DFT results

Within r2SCAN+rVV10, monoclinic ordered SiTe₀.₅S₁.₅ [C2] is found to have a V/N of 24.9 Å³/atom.